{"formula": "Na2HoBiS4", "sg": "P2/m", "xc": "r2SCAN", "mean Bader charge (Na) [e]": 0.87, "mean Bader charge (Ho) [e]": 1.97, "mean Bader charge (Bi) [e]": 1.39, "mean Bader charge (S) [e]": -1.28}
{"formula": "La3Au2Ga4", "sg": "C2/m", "xc": "r2SCAN", "mean Bader charge (La) [e]": 1.51, "mean Bader charge (Au) [e]": -1.35, "mean Bader charge (Ga) [e]": -0.46}
{"formula": "C2H7O8PSr", "sg": "P21/c", "xc": "r²SCAN+rVV10", "mean Bader charge (Sr) [e]": 1.72, "mean Bader charge (H) [e]": 0.56, "mean Bader charge (C) [e]": 0.84, "mean Bader charge (P) [e]": 3.63, "mean Bader charge (O) [e]": -1.37}
{"formula": "Mg6ZnGa2", "sg": "Immm", "xc": "r2SCAN", "mean Bader charge (Mg) [e]": 1.41, "mean Bader charge (Zn) [e]": -2.69, "mean Bader charge (Ga) [e]": -2.90}
{"formula": "NaSrInBr6", "sg": "P-31c", "xc": "r²SCAN+rVV10", "mean Bader charge (Na) [e]": 0.89, "mean Bader charge (Sr) [e]": 1.60, "mean Bader charge (In) [e]": 1.55, "mean Bader charge (Br) [e]": -0.67}
{"formula": "K2TlLaI6", "sg": "R3", "xc": "r²SCAN+rVV10", "mean Bader charge (K) [e]": 0.84, "mean Bader charge (Tl) [e]": 0.62, "mean Bader charge (La) [e]": 1.90, "mean Bader charge (I) [e]": -0.70}
{"formula": "Na2PbHfCl8", "sg": "P2/m", "xc": "r²SCAN+rVV10", "mean Bader charge (Na) [e]": 0.89, "mean Bader charge (Pb) [e]": 1.37, "mean Bader charge (Hf) [e]": 2.51, "mean Bader charge (Cl) [e]": -0.71}
{"formula": "FeRh5Zn2B2", "sg": "P4/mbm", "xc": "r2SCAN", "mean Bader charge (Fe) [e]": 0.62, "mean Bader charge (Rh) [e]": -0.43, "mean Bader charge (Zn) [e]": 0.66, "mean Bader charge (B) [e]": 0.10}